compound, space group, case, method, result
Cu2AlBS4, I-4, "(100) surface, 10.1 Å film", HSE06, valence band maximum below the vacuum level 6.25 eV
vacancy-ordered double perovskite Rb2TiBr6, -, "neutral interstitial O atom, simulation box of 36 atoms", DD-RSH-CAM, calculated largest Eg near the Fermi energy 4.087 eV; calculated E_LUMO − E_HOMO 4.087 eV
cubic perovskite SrFeO3, #221, "Mg substituting for Sr, 1 in every 7 substituted", PBEsol, N(E) within ~0.4 eV of EF 0.258 states/eV per atom; spin polarization around the Fermi energy -33.30 %; net μ_spin per cell 23.22 μ_B; maximum site-projected spin moment 2.641 μ_B
Ti2RuB2, #127, "neutral Ti vacancy, 30-atom supercell, elemental reference states", r2SCAN+SOC, ΔEf 5.40 eV